DFT results

The O(C) defect (next to 6 Ta) in Ta4VC5 (I4/mmm, No. 139) (1 of 25 replaced) was studied in r2SCAN meta-GGA (remark: doubtful: the cells may differ in a second way, such as a distortion that only some of them made, so their differences needn't come from the stated change), where its average bond length at the dopant site (6 nearest neighbors) equals 2.372 angstrom.

The Ta(Bi) defect in alpha-Bi (1 of 32 replaced) was studied in r2SCAN meta-GGA, where its average bond length at the dopant site (6 nearest neighbors) equals 2.983 angstrom and its change in average atomic volume equals -3.563 %.

Within r2SCAN meta-GGA, the P(Sb) defect (next to 5 In and 1 Sb) in In3AsSb2 (C2/m, No. 12) (1 of 8 replaced) (remark: doubtful: the cell, or its vacuum, may be too small for this result) is found to have an average bond length at the dopant site (6 nearest neighbors) of 2.888 angstrom.

The Ga(Sn) defect (next to 2 S and 4 Se) in Sn3GeS3Se5 (Pm, No. 6) (1 of 6 replaced) was studied in r2SCAN+D3(BJ) (remark: doubtful: a label or description may not fit the structure that was computed), where its average bond length at the dopant site (6 nearest neighbors) equals 2.701 angstrom.

The Cd(Au) defect (6-fold site) in Au3Sb2 (P2_1/c, No. 14) (1 of 18 replaced) was studied in GGA-PBEsol, where its average bond length at the dopant site (6 nearest neighbors) equals 2.853 angstrom and its change in average atomic volume equals -1.048 %.

The Pd(Pt) defect in SrPt2Cd4 (P4_2/mnm, No. 136) (1 of 8 replaced) was studied in r2SCAN meta-GGA, where its average bond length at the dopant site (6 nearest neighbors) equals 2.764 angstrom and its change in average atomic volume equals -0.032 %.

Within r2SCAN meta-GGA, the In(Sr) defect in Sr6GeO8 (Fm-3m, No. 225) (x_In = 16.7%) is found to have an average bond length at the dopant site (6 nearest neighbors) of 2.590 angstrom and a change in average atomic volume of -0.041 %.